According to r²SCAN on HSE06 geometries, a silicon interstitial (Si_i) in alpha-quartz O2Si (P3221) (charge +3, spin 1/2, about C1 symmetry, nucleus: O with 2 Si at 1.60 to 1.64 Å, 3.02 Å from the atom with the most spin) (remark: this charge is never the stable one) has an electric quadrupole interaction constant eQV_zz/h of O-17 of -4.80 MHz and a Voronoi atomic spin population ρ of 0.037 electrons.
At the r²SCAN on HSE06 geometries level, a vacant oxygen site neighboring tin incorporated on the hafnium sublattice (Va_O–Sn_Hf) in monoclinic HfO2 (charge +1, spin 1/2, on the O site with 3 Hf at a mean 2.08 Å, about C1 symmetry, nucleus: O with 2 Hf at 2.04 to 2.12 Å and 1 Sn at 2.07 Å, 2.07 Å from the atom with the most spin) (remark: this charge is never the stable one) shows an electric quadrupole interaction constant eQV_zz/h of O-17 of -3.48 MHz and a Voronoi atomic spin population ρ of 0.092 electrons.